r2SCAN+rVV10 gives tetraboron carbide (space group P21/m) a volume of 7.2 Å³ per atom.